First-principles data

## Cs4AsI in R-3m, neutral Cs vacancy (next to 1 As), 24-atom cell
DFT (PBEsol) results
density of states within about 0.4 eV of the Fermi energy: 0.866 states/eV per atom

## MgPt2Ga in I4/mmm, neutral Ga vacancy, 32-atom cell
r²SCAN+SOC results
density of states within about 0.4 eV of the Fermi energy: 0.221 states/eV per atom